Computed values

We ran r2SCAN on Ba8Sr7Pb(O2)16 (P1) and found that its bulk modulus B_0 is 73 GPa.

When MgTa2N4 (Cmcm) is calculated with r2SCAN, the E_form is -1.2 eV/atom.

When Li6Tl2TiO6 (R-3) is calculated with PBEsol, the mass density is 5.35 g/cm³ and the energy relative to the most stable decomposition products is 177 meV per atom.

We ran r2SCAN+rVV10 on CoGa2 (P4/mmm) and found that its modulus of rigidity is 74 GPa and its Young's modulus E is 190 GPa.

We ran HSE06 on Li4Cd2P2Se (P-3m1) and found that its calculated E_g (direct) is 2.07 eV.

When Y3ZrTiSn3 (P-6c2) is calculated with r2SCAN, the bulk modulus B_0 is 77 GPa.

When the (01-12) surface plane of SrCaHf2O6 (R3) is calculated with r2SCAN+rVV10 (remark: may be polar), the surface formation energy is 1.6 J/m².

We ran r2SCAN+rVV10 on HgGa2S3Cl2 (Amm2) and found that its calculated E_g (direct) is 2.27 eV.

When W2TeSe3 (P-6m2) is calculated with r2SCAN+rVV10, the E_form is -0.4 eV/atom.

We ran r2SCAN on Mg5Tl2In12Si5As4P20 (I-42m) and found that its E_form is -0.4 eV/atom.

When the (10-12) surface plane of Mn3Co2As5 (P63/mmc) is calculated with r2SCAN, the surface formation energy is 1.0 J/m².

We ran r2SCAN on the (321) surface of cubic Hf3N4 (I-43d) and found that its surface formation energy is 2.1 J/m².

We ran HSE06 on Bi2O2(SO4) (C2/c) and found that its calculated E_g (direct) is 4.33 eV.

We ran r2SCAN on Co3IrSi8 (Pm-3m) and found that its modulus of rigidity is 63 GPa and its Young's modulus E is 170 GPa.

We ran HSE06 on Al2HfO5 (Cmcm) and found that its calculated E_g (direct) is 6.82 eV.

When Al3NbO4(PO4)2 (P2/c) is calculated with DD-r2SCANH with spin-orbit coupling, the energy by which the lowest direct gap exceeds the band gap with the DD-r2SCANH functional is 0.08 eV.

We ran PBEsol on AuIn2 (Fm-3m) and found that its modulus of rigidity is 22 GPa and its Young's modulus E is 60 GPa.

When Sn12Ge4Si (Fd-3m) is calculated with HSE06, the calculated E_g (direct) is 0.68 eV and the bandgap calculated with spin–orbit coupling (SOC) is 0.68 eV.

We ran r2SCAN on Ba4Nb12O19 (Pmmm) and found that its E_surf for the lowest-energy termination of the most easily formed face is 0.53 J/m².

When Dy3Sc2Ga3O12 (P1) is calculated with r2SCAN, the modulus of rigidity is 90 GPa and the Young's modulus E is 235 GPa.

We ran r2SCAN on K2BeSiH6 (P3m1) and found that its modulus of rigidity is 7 GPa and its Young's modulus E is 17 GPa.

We ran r2SCAN+U on Y4V3SiO16 (P-4m2) and found that its mass density is 4.17 g/cm³ and its energy relative to the most stable decomposition products is 49 meV per atom.

We ran r2SCAN on the (0001) surface plane of gallium monotelluride (P-3m1) and found that its ionization energy is 5.1 eV. Experiment gives GaTe (C2/m) an ionisation energy of 4.95 eV.

We ran r2SCAN+rVV10 on BeAl2SiO6 (P-1) and found that its mass density is 3.26 g/cm³, its energy relative to the most stable decomposition products is 187 meV per atom and its cohesive energy is 6.35 eV/atom.